Computed values

| formula | symmetry | theory | remark | result | experiment |
|---|---|---|---|---|---|
| silver copper fluoride Ag<sub>3</sub>CuF<sub>6</sub> | P-31c, trigonal | r2SCAN+rVV10 | the magnetic order is undecided | magnetic moment 0.20 μB/atom | - |
| BiIr2SbS2 | P21, monoclinic | r2SCAN with spin-orbit coupling | - | proportion of conduction band edge spin polarization along one axis, r2SCAN meta-GGA 65 %; valence-band-edge valley splitting calculated with r²SCAN 0.000 meV | - |
| strontium beryllium antimonide SrBe<sub>2</sub>Sb<sub>2</sub> | P-3m1, trigonal | hybrid DFT (HSE06) | - | calculated band-gap energy 0.78 eV | - |
| manganese rhodium carbide Mn<sub>3</sub>RhC | P-4m2, tetragonal | DFT (PBE) | - | ρ<sub>calc</sub> 8.05 g/cm³; energy above the convex hull of competing phases 99 meV atom⁻¹; crystal binding energy relative to isolated atoms 5.10 eV atom⁻¹; density of states at the Fermi level 0.70 per eV per atom | - |
| Th-Mn-Ni compound ThMnNi<sub>4</sub> | Cccm, orthorhombic | DFT (r2SCAN) | - | largest atomic magnetic moment 3.49 μB; μ<sub>0M</sub> 0.63 T; absolute spin polarisation at the Fermi level 36 %; energy of the lowest non-ferromagnetic order relative to the ferromagnetic state 8.5 meV per magnetic atom | - |
| beryllium titanium nitride Be<sub>6</sub>Ti<sub>5</sub>N<sub>9</sub> | R-3m, rhombohedral | DFT (r2SCAN) | - | magnetic moment 0.00 μB/atom | - |
| yttrium cobalt phosphide YCo<sub>5</sub>P<sub>3</sub> | Cmcm, orthorhombic | DFT (r2SCAN) | - | largest atomic magnetic moment 0.89 μB; μ<sub>0M</sub> 0.31 T; absolute spin polarisation at the Fermi level 34 %; energy of the lowest non-ferromagnetic order relative to the ferromagnetic state 11 meV per magnetic atom | - |
| β-iron tetraphosphide | C2/c, monoclinic | DFT (r2SCAN) | - | formation energy from the elements -0.35 eV atom⁻¹ | - |
| RbAg(NO3)2 | C2 | DFT (r2SCAN) | - | ρ<sub>calc</sub> 3.36 g/cm³; energy above the convex hull of competing phases 33 meV atom⁻¹ | - |
| ordered Ta<sub>0.5</sub>Nb<sub>0.5</sub>WB<sub>2</sub> | Pmm2, orthorhombic | DFT (r2SCAN) | - | magnetic moment 0.00 μB/atom | - |
| glaserite-type K<sub>1.5</sub>Na<sub>0.5</sub>CrO<sub>4</sub> | - | DFT (PBE) | - | ρ<sub>calc</sub> 2.64 g/cm³; energy above the convex hull of competing phases -6 meV atom⁻¹; crystal binding energy relative to isolated atoms 4.67 eV atom⁻¹ | density 2.767 g/cm³ (hexagonal) |
| Ag2CdO4 | P2/c | hybrid DFT (HSE06) | - | calculated band-gap energy 1.34 eV | - |
| Zr2ZnB2 | P-6m2, hexagonal | DFT (PBE) | - | magnetic moment 0.00 μB/atom | - |
| YCrTeO<sub>6</sub> | P-31c, trigonal | r2SCAN+U | - | degree of spin polarisation of a current flowing in the best direction 0.0 %; largest altermagnetic band splitting 0.00 eV; avg. altermagnetic splitting ΔE<sub>avg</sub> 0.000 eV | - |
| ordered Hf<sub>0.4</sub>Zr<sub>0.6</sub>O<sub>2</sub> | I4/mmm, tetragonal | DFT (r2SCAN) | - | calculated smallest direct gap 3.97 eV | - |
| cubic perovskite sodium tantalate | - | DFT (r2SCAN) | - | ρ<sub>calc</sub> 6.82 g/cm³; energy above the convex hull of competing phases 24 meV atom⁻¹; crystal binding energy relative to isolated atoms 6.39 eV atom⁻¹ | NaTaO3 (Pnma): density 7.127 g/cm³ (single crystal) |
| rubidium indium molybdate (RbInMo<sub>2</sub>O<sub>8</sub>) | P-3m1, trigonal | DFT (r2SCAN) | - | formation energy from the elements -2.14 eV atom⁻¹ | - |
| Cs3PO4 | P21/m | DFT (PBE) | - | atomic volume 22.9 A^3/atom | - |
| xenotime thulium phosphate | - | hybrid DFT (HSE06) | 4f levels left out | calculated smallest direct gap 8.39 eV | - |
| KBaFe4As4 | Cmmm | DFT (r2SCAN) | - | ρ<sub>calc</sub> 5.44 g/cm³; energy above the convex hull of competing phases 4 meV atom⁻¹; crystal binding energy relative to isolated atoms 3.84 eV atom⁻¹; density of states at the Fermi level 0.40 per eV per atom | - |
| ordered Cs<sub>0.5</sub>Li<sub>0.5</sub>MnP | P4/nmm, tetragonal | r2SCAN+rVV10 | - | magnetic moment 0.00 μB/atom | - |
| NaPS<sub>3</sub> | P2<sub>1</sub>, monoclinic | G₀W₀@r2SCAN | - | G0W0-corrected r2SCAN minimum direct band gap 4.82 eV; ΔE<sub>g</sub> (direct minus fundamental, G0W0 from r²SCAN) 0.19 eV | - |
| CoOs2Ir5 | P4/nmm | DFT (r2SCAN) | - | formation energy from the elements 0.03 eV atom⁻¹ | - |
| silver tetrachloropalladate (Ag<sub>2</sub>PdCl<sub>4</sub>) | Cmce, orthorhombic | DFT (PBE) | - | ρ<sub>calc</sub> 4.43 g/cm³; energy above the convex hull of competing phases 8 meV atom⁻¹; crystal binding energy relative to isolated atoms 2.56 eV atom⁻¹ | - |